Na2Pb2TeSe2 (R-3m) / r2SCAN / average volume per atom: 29.5 Å3/atom
monoclinic cesium yttrium copper selenide (Cs5Y6CuSe12) (P21/m) / r2SCAN+rVV10 / average volume per atom: 30.4 Å3/atom
tetragonal Hg2GeTe3Se (P-4) / r2SCAN / computed Eg: 0.39 eV
Ce15BiO32 (Im-3m) / r2SCAN / K0: 188 GPa
orthorhombic tetraarsenic hexoxide (Cmcm) / r2SCAN+rVV10 / total magnetic moment per atom: 0.00 Bohr magnetons per atom
monoclinic Cs2Rb2BaSrTh2O8 (P2) / r2SCAN / theoretical density: 6.22 g/cc / decomposition energy (negative if stable): -13 meV per atom / energy of cohesion: 5.36 eV per atom
tetragonal CsTi10Ge10Sb10 (I4/mmm) / r2SCAN+rVV10 / shear elastic modulus: 61 GPa / Young's modulus: 150 GPa
orthorhombic cadmium telluride (Pnnm) / r2SCAN+rVV10 / total magnetic moment per atom: 0.00 Bohr magnetons per atom
MnAl3As4 (P-43m) / r2SCAN / computed Eg: 0.00 eV
hexagonal La-Ni-Ir compound LaNi2Ir3 (P6/mmm), (21-31) slab, no spin / PBEsol / surface energy γ: 2.37 J/m2
ThO(CO3) (Pmma) / r2SCAN+rVV10 / theoretical density: 5.02 g/cc / energy of cohesion: 6.97 eV per atom
hexagonal Ce-Ni-Zn compound CeNi2Zn3 (P6/mmm) / r2SCAN / total magnetic moment per atom: 0.00 Bohr magnetons per atom